Calculated properties

TiFeNiSi₂ (I4̄m2, #119) was studied in HSE, where its calculated energy band gap equals 0.00 eV.
Within QSGW, YAlN2 (P3m1) is found to have a calculated minimum vertical band gap of 4.197 eV.
Na₂MgCl₄ (Cmmm, #65) was studied in r²SCAN, where its atomic volume equals 24.0 Å^3/atom.
zinc silicate (Zn₂SiO₄) (I4̄2m, #121) was studied in PET-OMat-S+D3(BJ) (machine-learned potential), where its GH equals 33.28 GPa, its E_VRH equals 90.05 GPa, its elastic stiffness constant C11 equals 129.3 GPa, its elastic stiffness constant C12 equals 83.80 GPa, its elastic stiffness constant C13 equals 91.69 GPa and its elastic stiffness constant C33 equals 124.7 GPa.
Within r2SCAN+SOC, Mg₂ScAg (P4mm, #99) is found to have an atomic volume of 20.8 Å^3/atom.
LaRhCo2 (R-3m) was studied in GGA-PBEsol, where its total magnetic moment per atom equals 0.45 Bohr magnetons per atom.
Within MS1, MgCuP (P6₃mc, #186) is found to have a calculated minimum vertical band gap of 0.707 eV.
Within HISS, Ti₂Te (P6₃/mmc, #194) is found to have a calculated energy band gap of 0.00 eV.